Computed values

tetragonal CdTi<sub>2</sub>Sc<sub>2</sub>Sb [I4mm] | SevenNet-l3i5 (machine-learned potential) | lowest optical phonon frequency at Γ (imaginary shown as negative): 64.68 cm^-1